[LDA] Ge3Br2I4 in P-3m1, -1% biaxial strain in the (0001) plane: volume = 30.9 Å³/atom
[PBEsol] CNTi4 in I-4m2, no. 119, -1% biaxial strain in the (001) plane: density of states within about 0.2 eV of the Fermi level = 0.503 states/eV per atom, energy relative to the unstrained cell = 3.881 meV/atom, mean in-plane stress, positive in tension = -4.911 GPa
[PBE] ScInN2 in P4/mmm (remark: doubtful): hole mass (harmonic mean over directions) = 0.528 m_e
[LDA+U] CoF4Ni in Cmmm, no. 65: volume = 10.7 Å³/atom
[PBEsol] Al3C6Hf4 in P6_3/mmc, no. 194: formation energy = -0.70 eV/atom
[revPBE] O6SrZr3 in R32, no. 155 (remark: doubtful: it includes the strain energy of another functional's geometry): formation energy = -2.94 eV/atom
[PET-OMat-S (machine-learned potential)] NiAg2Al3 in P4/mmm, -1.5% biaxial strain in the (001) plane: volume = 15.1 Å³/atom
[HSE06] ErLiSe2 in R-3m, no. 166: magnetic moment = 0.75 μB/atom
[PBE] BrCd2ClMg2P2 in C2, no. 5: formation energy = -0.73 eV/atom
[r²SCAN] Ba2O6TiZr in P4/mmm, no. 123, +1% uniaxial strain along [001]: electron effective mass = 0.68 m_e
[PBEsol] La2FeAlO6 in P4/mmm: magnetic moment = 0.23 μB/atom
[PBE] MgTi2O4 in Fd-3m, -0.8% biaxial strain in the (001) plane: density of states within about 0.4 eV of the Fermi level = 0.578 states/eV per atom, energy relative to the unstrained cell = 0.753 meV/atom, mean in-plane stress, positive in tension = -1.504 GPa